Computed values

## D03 Fe3Ga
HSE12 results
remark: doubtful
softest optical mode frequency at q = 0 (negative if unstable): 150.2 1/cm

## sodium cyanide (NaCN) in Pnma, #62
HSE06 hybrid DFT results
mean atomic volume: 26.8 Å³/atom

## Co2HfSi2 in I4/mmm, #139
MACE-MPA-0 (machine-learned potential) results
softest optical mode frequency at q = 0 (negative if unstable): 102.7 1/cm

## MgAuPdZn in F-43m, #216
HSE06 hybrid DFT results
D(E) averaged from about 0.2 eV below to about 0.2 eV above EF: 0.266 states/eV per atom
mean Fermi speed: 13.03 10⁵ m/s